Calculated properties

crystal; symmetry; system; theory; mean distance from Al to its 12 nearest neighbours [Å]
ordered Mn2FeAl0.5Ga0.5; Pmmm; periodic 1/1 multilayer; PBEsol; 2.561